Calculated properties

Within r2SCAN meta-GGA, the fcc Ir(111) / 3 atomic planes of N-terminated rock-salt TiN(111) / fcc Ir(111) junction (listed from the bottom up, matched at 16:13:16 surface cells, strained by up to 0.5%, each crystal's close-packed rows turned from the last one's by 14° then 14°, the two leads aligned) (remark: an idealized interface) is found to have a d_int (TiN to upper Ir) of 1.75 Å, a smallest nitrogen-iridium distance between the TiN and the upper Ir of 1.97 Å and a smallest titanium-iridium distance between the TiN and the upper Ir of 2.79 Å.

the MnP-type NiSi(010) / one sheet of h-BN / MnP-type NiSi(010) junction (from the bottom layer upward, supercells of 3:16:3 surface cells, maximum applied strain 2%, layer-to-layer rotations of 10° then 10° in the close-packed rows, zigzag rows for the sheet) was studied in r2SCAN+rVV10 (remark: an idealized interface; a layer is distorted or partly rebuilt; a lower structure may exist), where its interlayer spacing (between the lower NiSi and the h-BN) equals 3.31 Å, its shortest Si-B distance (between the lower NiSi and the h-BN) equals 3.08 Å, its shortest Si-N distance (between the lower NiSi and the h-BN) equals 2.95 Å, its shortest Ni-B distance (between the lower NiSi and the h-BN) equals 2.62 Å and its shortest Ni-N distance (between the lower NiSi and the h-BN) equals 2.15 Å.

the C11b MoSi2(110) / 4 atomic planes of bcc Ta(110) / C11b MoSi2(110) junction (written from the bottom layer up, lattice-matched with 3:7:3 surface cells, strains up to 2.1%, close-packed rows misoriented by 6° at the lower interface and 6° at the upper) was studied in r2SCAN meta-GGA (remark: an idealized interface), where its interlayer spacing (between the Ta and the upper MoSi2) equals 2.33 Å, its shortest Ta–Si distance across the interface between Ta and the upper MoSi₂ equals 2.63 Å and its shortest Ta–Mo distance across the interface between Ta and the upper MoSi₂ equals 2.73 Å.

Within r2SCAN meta-GGA, the Ti-terminated NaCl-type TiN(111)/fcc Rh(111) heterostructure (bottom-up sequence, lattice matching 7:9 (surface cells), largest strain 0.9%, in-plane rotation of close-packed rows 19° per successive crystal) (remark: an idealized interface) is found to have an interlayer spacing (between the lower TiN and the upper Rh) of 2.13 Å, a shortest N–Rh distance across the interface between the lower TiN and upper Rh slabs of 3.36 Å and a shortest Ti–Rh distance across the interface between the lower TiN and upper Rh slabs of 2.31 Å.